Formula  Case  Theory  Remark  Result
elementary step RuOF₄* → RuF₄* + O* on NH-covered Ru(0001) with 7.9 preadsorbed NH per nm²  1.02 nm² cell  rev-vdW-DF2  the layer rearranges into a higher form than its reference, and a lower one may exist  Ru-O distance in the transition state (breaking bond) 2.83 Å; magnitude of the transition state's imaginary frequency (rigid slab) 66 cm-1; net Bader charge on the adsorbate in the transition state -1.94 e; zero-point correction to the forward barrier -0.03 eV
the reaction Ru(acac)2(CO)2* + H* → Ru(acac)(CO)2* + Hacac* on Al/Ru-terminated RuAl(110)  Hacac: acetylacetone (enol), acac: acetylacetonate  rev-vdW-DF2  the saddle is only one stage's, and another may be higher; DFT didn't follow the whole path  Ru-O distance in the transition state (breaking bond) 2.41 Å; O-H distance in the transition state (forming bond) 0.98 Å; magnitude of the transition state's imaginary frequency (rigid slab) 61 cm-1; net Bader charge on the adsorbate in the transition state -1.84 e; zero-point correction to the forward barrier 0.12 eV